DFT results

optB88-vdW//rev-vdW-DF2 run on BHF2* → BF2* + H* on Rh(100) (remark: not checked against measurements) finished: ΔE_rxn (species adsorbed separately) = -1.05 eV